First-principles data

We ran HSE on Al on Ga's site next to Fe on Ga's site in β-Ga2O3 (C2/m) (charge 0, spin 5/2, on the Ga site with 6 O at a mean 2.00 Å and the Ga site with 6 O at a mean 2.00 Å, about C1 symmetry, nucleus: O with 2 Ga at 1.87 to 2.01 Å, 1 Al at 2.00 Å and 1 Fe at 2.13 Å, 2.13 Å from the atom with the most spin) and found that its smallest-magnitude principal value of the ¹⁷O hyperfine tensor is -6.51 MHz, its intermediate-magnitude principal value of the ¹⁷O hyperfine tensor is -6.58 MHz, its ¹⁷O principal hyperfine coupling constant (largest in magnitude) is -14.5 MHz and its core spin-polarisation contribution to A_iso(¹⁷O) is 1.88 MHz.

When Pt replacing Hf in HfZrO4 (HZO) (Pc, no. 7) (polar orthorhombic phase, Hf and Zr in alternate (001) planes, charge +1, spin 1/2, about C1 symmetry, nucleus: O with 2 Zr at 2.05 to 2.15 Å and 1 Hf at 2.14 Å, 2.9 Å from the atom with the most spin) is calculated with HSE, the smallest-magnitude principal value of the ¹⁷O hyperfine tensor is -0.33 MHz, the intermediate-magnitude principal value of the ¹⁷O hyperfine tensor is -0.40 MHz, the ¹⁷O principal hyperfine coupling constant (largest in magnitude) is -7.34 MHz and the core spin-polarisation contribution to A_iso(¹⁷O) is 1.74 MHz.